Calculated properties

Within PBEsol, ThBi [Pm-3m] is found to have a volume of 29.4 Å³/atom.

Within TM, V2Co3Ni [C2] is found to have a magnetic moment of 0.37 μB/atom.

Mg7S2Te5 [R3m] was studied in r²SCAN, where its formation energy equals -1.17 eV/atom.

Zr2WAu [P4/mmm] was studied in r²SCAN, where its elastic Debye temperature equals 241.2 K.

Within PBEsol, Mg7MnO8 [P4/mmm] (-1% strain applied along the [110] axis) is found to have a magnetic moment of 0.31 μB/atom.

ordered Al0.5Ga0.5SbN2 [I-4] was studied in revTPSS, where its density of states within about 0.2 eV of the Fermi level equals 0.298 states/eV per atom.

Within PBEsol, AuBiOS [Cmme] is found to have a reflectance at 589 nm of 39.14 %, a refractive index at 589 nm of 3.952, an extinction coefficient at 589 nm of 1.204, a refractive index at 193 nm of 1.427 and an extinction coefficient at 193 nm of 2.094.

Within HSE06, Pt2Ga2Sn [P-3m1] is found to have a lowest optical phonon at the zone centre (negative if imaginary) of 52.38 cm⁻¹.